We ran PBEsol+DMFT on infinite-layer SrCuO₂ in P4/mmm, no. 123 (under 4 GPa) and found that its maximum PM-phase persistent d-shell moment is 0.170 Bohr magnetons, its largest instantaneous d-shell magnetic moment is 0.757 Bohr magnetons and its m*/m_band is 1.649.

We ran PBEsol+DMFT on Y₂Mn₃CoGe₄ in P4̄m2, no. 115 and found that its maximum PM-phase persistent d-shell moment is 3.192 Bohr magnetons and its largest instantaneous d-shell magnetic moment is 3.430 Bohr magnetons.

When Ti₆O in P3̄1m, no. 162 (under uniaxial strain of +1% in the [0001] direction) is calculated with PBEsol+DMFT, the maximum PM-phase persistent d-shell moment is 0.119 Bohr magnetons, the largest instantaneous d-shell magnetic moment is 1.649 Bohr magnetons and the m*/m_band is 1.252.

When VWMoSe6 in P3m1 (on the lattice of NbWMoSe6) is calculated with PBEsol+DMFT, the maximum PM-phase persistent d-shell moment is 0.611 Bohr magnetons, the largest instantaneous d-shell magnetic moment is 1.876 Bohr magnetons and the m*/m_band is 1.601.

When Ti3VS3Se5 in P3m1 (on the lattice of Mo3VS3Se5) is calculated with PBEsol+DMFT, the maximum PM-phase persistent d-shell moment is 0.538 Bohr magnetons, the largest instantaneous d-shell magnetic moment is 1.849 Bohr magnetons and the m*/m_band is 1.333.

When Sr₂VGeO₆ in Fm3̄m, no. 225 (+0.75% [001]/[110] shear strain) is calculated with PBEsol+DMFT, the maximum PM-phase persistent d-shell moment is 0.987 Bohr magnetons and the largest instantaneous d-shell magnetic moment is 1.540 Bohr magnetons.

We ran PBEsol+DMFT on FePt₃ in I4/mmm, no. 139 (-1.5% isotropic strain within the (001) plane) and found that its maximum PM-phase persistent d-shell moment is 2.700 Bohr magnetons and its largest instantaneous d-shell magnetic moment is 2.894 Bohr magnetons.

We ran PBEsol+DMFT on Heusler FeCo₂Ga (-0.8% isotropic strain within the (001) plane) and found that its maximum PM-phase persistent d-shell moment is 2.575 Bohr magnetons and its largest instantaneous d-shell magnetic moment is 2.781 Bohr magnetons.

We ran PBEsol+DMFT on VMn₂Ge in P4/mmm, no. 123 (-1.2% isotropic strain within the (100) plane) and found that its maximum PM-phase persistent d-shell moment is 0.512 Bohr magnetons, its largest instantaneous d-shell magnetic moment is 1.949 Bohr magnetons and its m*/m_band is 1.636.

When Ni₄Ag₅ in I4/mmm, no. 139 is calculated with PBEsol+DMFT, the maximum PM-phase persistent d-shell moment is 0.402 Bohr magnetons, the largest instantaneous d-shell magnetic moment is 1.014 Bohr magnetons and the m*/m_band is 2.705.

When perovskite TlMnF₃ (under uniaxial strain of +1% in the [001] direction) is calculated with PBEsol+DMFT, the maximum PM-phase persistent d-shell moment is 4.904 Bohr magnetons and the largest instantaneous d-shell magnetic moment is 4.913 Bohr magnetons.

When Ti2Te in Cmcm is calculated with PBEsol+DMFT, the maximum PM-phase persistent d-shell moment is 0.198 Bohr magnetons, the largest instantaneous d-shell magnetic moment is 1.681 Bohr magnetons and the m*/m_band is 1.230.

When MgMnZn in P4/nmm, no. 129 is calculated with PBEsol+DMFT, the maximum PM-phase persistent d-shell moment is 0.848 Bohr magnetons, the largest instantaneous d-shell magnetic moment is 2.187 Bohr magnetons and the m*/m_band is 1.885.

When Ti₆Y₂N in P3̄m1, no. 164 (under 4.5 GPa) is calculated with PBEsol+DMFT, the maximum PM-phase persistent d-shell moment is 0.162 Bohr magnetons, the largest instantaneous d-shell magnetic moment is 1.633 Bohr magnetons and the m*/m_band is 1.215.

When MnIr₂Zn in P4/mmm, no. 123 is calculated with PBEsol+DMFT (remark: not the ground state), the maximum PM-phase persistent d-shell moment is 1.388 Bohr magnetons, the largest instantaneous d-shell magnetic moment is 2.399 Bohr magnetons and the m*/m_band is 2.393.

We ran PBEsol+DMFT on ZrTi5Sn2O in Cm and found that its maximum PM-phase persistent d-shell moment is 0.312 Bohr magnetons, its largest instantaneous d-shell magnetic moment is 1.670 Bohr magnetons and its m*/m_band is 1.321.